We ran hybrid DFT (HSE06) on GaAlO2 (gallium aluminum oxide) (space group R-3m) (+2.4% uniaxial strain along [1-100], other dimensions held) and found that its lowest zone-center optical phonon frequency (negative if imaginary) is 115.0 cm^-1.
When CrGe2 (chromium germanide) (space group I4/mmm) (on the lattice of CrSi2) is calculated with DFT (r2SCAN), the lowest zone-center optical phonon frequency (negative if imaginary) is 256.2 cm^-1.
When tetragonal yttrium dicarbide (+2% biaxial strain in the (001) plane) is calculated with DFT (PBEsol), the lowest zone-center optical phonon frequency (negative if imaginary) is 305.2 cm^-1.
We ran DFT (r2SCAN) on CuHg2AlTe4 (space group I-4) and found that its lowest zone-center optical phonon frequency (negative if imaginary) is 27.98 cm^-1 and its phonon thermal conductivity perpendicular to the c-axis at 300 K is 1.327 W/m·K.
We ran DFT (PBEsol) on La3YSe6 (lanthanum yttrium selenide) (space group P3m1) and found that its lowest zone-center optical phonon frequency (negative if imaginary) is 48.87 cm^-1, its average electronic part of the relative permittivity is 8.650 and its static refractive index n(0) averaged over directions is 2.941.
We ran DFT (r2SCAN) on Cu2Ga2Se3Te (space group C2) (+3.6% shear strain between [100] and [010]) and found that its lowest zone-center optical phonon frequency (negative if imaginary) is 62.59 cm^-1.
When WFe3Si2 (space group P4/mmm) (-0.75% uniaxial strain along [100]) is calculated with SevenNet-0 (machine-learned potential), the lowest zone-center optical phonon frequency (negative if imaginary) is 97.84 cm^-1.
When InGa2AlO6 (indium gallium aluminum oxide) (space group R-3) is calculated with MACE-MPA-0 (machine-learned potential), the lowest zone-center optical phonon frequency (negative if imaginary) is 102.8 cm^-1.
When Au4Si (gold silicide) (space group I-42m) is calculated with SG4, the lowest zone-center optical phonon frequency (negative if imaginary) is 37.62 cm^-1.
When AgCuAl6 (space group Fm-3m) is calculated with EAM (force field), the lowest zone-center optical phonon frequency (negative if imaginary) is 82.69 cm^-1.
We ran HSE03 on intermetallic TiNi5 (space group Cmmm) and found that its lowest zone-center optical phonon frequency (negative if imaginary) is 174.7 cm^-1.
We ran DFT (PBEsol) on Al3NP2 (space group P63mc) and found that its lowest zone-center optical phonon frequency (negative if imaginary) is 57.05 cm^-1.